{"compound": "(11-20) ZnZr2N surface", "space_group": "R-3m, No. 166", "system": "6.5 Å slab", "method": "r2SCAN+SOC", "remark": "doubtful: it includes the strain energy of another functional's geometry", "surface energy [J/m2]": 1.92}
{"compound": "(110) tin ditelluride surface", "space_group": "Pa-3, No. 205", "system": "10.6 Å slab", "method": "vdW-DF3-opt2", "remark": "doubtful: it includes the strain energy of another functional's geometry", "surface energy [J/m2]": 0.30}
{"compound": "(100) ZnNiPtTi surface", "space_group": "I-4m2, No. 119", "system": "3.8 Å slab", "method": "WC", "remark": "doubtful: it includes the strain energy of another functional's geometry", "surface energy [J/m2]": 2.31}
{"compound": "(001) AuV2 surface", "space_group": "C2/m, No. 12", "system": "17.7 Å slab", "method": "GAM", "remark": "doubtful: it includes the strain energy of another functional's geometry", "surface energy [J/m2]": 1.47}
{"compound": "(10-10) Sc2S surface", "space_group": "P63/mmc, No. 194", "system": "11.9 Å slab", "method": "DFT-r2SCAN", "surface energy [J/m2]": 1.35}
{"compound": "Pd5Au4Ag2", "space_group": "P-1", "system": "(010) surface, 14.5 Å film", "method": "PET-MAD-S 1.6 (machine-learned potential)", "surface energy [J/m2]": 1.36}
{"compound": "(11-20) Ga2Pd2ScY surface", "space_group": "P-3m1, No. 164", "system": "4.4 Å slab", "method": "WC", "remark": "doubtful: it includes the strain energy of another functional's geometry", "surface energy [J/m2]": 1.59}
{"compound": "(101) Ga3Nb5 surface", "space_group": "I4/mcm, No. 140", "system": "6.8 Å slab", "method": "BEEF-vdW", "remark": "doubtful: it includes the strain energy of another functional's geometry", "surface energy [J/m2]": 2.17}